First-principles data

With vdW-DF3-opt2, we obtain for cubic YB6 (yttrium hexaboride) (No. 221) a density of electronic states g(E) within roughly 0.4 eV on either side of the Fermi level of 0.122 states/eV per atom.
With r²SCAN+rVV10, we obtain for neutral antisite Rh on the vanadium sublattice in tetragonal Sc2VRh5B2 (No. 127) (40-atom cell) a density of electronic states g(E) within roughly 0.4 eV on either side of the Fermi level of 0.499 states/eV per atom, a spin polarization near the Fermi level of 19.15 %, a net spin magnetic moment per cell of 3.855 μ_B and a maximum local spin moment of 1.430 μ_B.
Calculations on tetragonal Ta5Mo4Fe (No. 123) with GGA-PBEsol yield a density of electronic states g(E) within roughly 0.4 eV on either side of the Fermi level of 0.675 states/eV per atom, a spin polarization near the Fermi level of 6.51 % and a maximum local spin moment of 0.942 μ_B.
Calculations on monoclinic Mo4Rh8CoNi3 (No. 8) with GGA-PBEsol yield a density of electronic states g(E) within roughly 0.4 eV on either side of the Fermi level of 0.872 states/eV per atom, a spin polarization near the Fermi level of -0.91 %, a maximum local spin moment of 0.308 μ_B and a ΔE_mix vs. Amm2 MoRh2Co and Amm2 MoRh2Ni of 0.986 meV atom⁻¹.
With r²SCAN, we obtain for a Pd-on-Cu substitution in cubic Pt7Cu (No. 225) (1 in 4) a density of electronic states g(E) within roughly 0.4 eV on either side of the Fermi level of 1.235 states/eV per atom.
With r²SCAN+rVV10, we obtain for a Cu-on-Fe substitution in hexagonal ZrFe3B2 (No. 191) (1 in 18) a density of electronic states g(E) within roughly 0.4 eV on either side of the Fermi level of 0.616 states/eV per atom, a spin polarization near the Fermi level of -37.40 %, a net spin magnetic moment per cell of 19.12 μ_B and a maximum local spin moment of 1.674 μ_B.
With r²SCAN, we obtain for orthorhombic LuScNi2Ga4 (No. 38) a density of electronic states g(E) within roughly 0.4 eV on either side of the Fermi level of 0.375 states/eV per atom, a polycrystalline shear modulus in the Voigt-Reuss-Hill approximation of 67.48 GPa, a Young's modulus (Voigt–Reuss–Hill average) of 169.3 GPa, a ΔE_mix vs. Cmcm ScNiGa2 and Cmcm LuNiGa2 of 2.783 meV atom⁻¹, a ν_H of 0.255 and a longitudinal acoustic velocity (polycrystalline average) of 5.028 km/s.
Calculations on a neutral Fe vacancy defect (next to 4 Fe and 4 Ni) in Fe2NiGa inverse Heusler alloy (32-atom cell) with r²SCAN yield a density of electronic states g(E) within roughly 0.4 eV on either side of the Fermi level of 0.529 states/eV per atom, a spin polarization near the Fermi level of -31.75 %, a net spin magnetic moment per cell of 41.97 μ_B and a maximum local spin moment of 2.911 μ_B.
Calculations on orthorhombic Fe5BrO8 (No. 25) (far pair) with r²SCAN (remark: doubtful: the run may have ended in a false, metastable or unconverged electronic or spin state) yield a density of electronic states g(E) within roughly 0.4 eV on either side of the Fermi level of 0.409 states/eV per atom, a spin polarization near the Fermi level of -81.01 % and a net spin magnetic moment per cell of 33.95 μ_B.
Calculations on a C-on-P substitution (next to 4 Nb, 4 P and 1 Ta) in tetragonal TaNbSi2P2 (No. 99) (1 in 16) with r²SCAN+SOC yield a density of electronic states g(E) within roughly 0.4 eV on either side of the Fermi level of 0.220 states/eV per atom.
Calculations on a Sb-on-Sn substitution (next to 3 Ge and 1 Sn) in monoclinic Sn3Ge3Si2 (No. 6) (1 in 12) with r²SCAN (remark: doubtful) yield a density of electronic states g(E) within roughly 0.4 eV on either side of the Fermi level of 0.151 states/eV per atom.
Calculations on a Bi-on-Ir substitution in orthorhombic CaIrO3 (calcium iridate) (No. 63) (1 in 6) with r²SCAN yield a density of electronic states g(E) within roughly 0.4 eV on either side of the Fermi level of 0.433 states/eV per atom.
Calculations on tetragonal Nb2CrIr9 (No. 123) with GGA-PBEsol yield a density of electronic states g(E) within roughly 0.4 eV on either side of the Fermi level of 0.614 states/eV per atom, a spin polarization near the Fermi level of 27.06 % and a maximum local spin moment of 1.520 μ_B.
Calculations on a neutral B interstitial in tetragonal SrPd4Si2 (No. 136) (28-atom cell) with r²SCAN yield a density of electronic states g(E) within roughly 0.4 eV on either side of the Fermi level of 0.424 states/eV per atom.
With r²SCAN, we obtain for a neutral O interstitial in orthorhombic LaGe5 (No. 71) (24-atom cell) a density of electronic states g(E) within roughly 0.4 eV on either side of the Fermi level of 0.376 states/eV per atom.
Calculations on a neutral Si interstitial in HfCoSi (Pnma) (24-atom cell) with LDA yield a density of electronic states g(E) within roughly 0.4 eV on either side of the Fermi level of 0.523 states/eV per atom.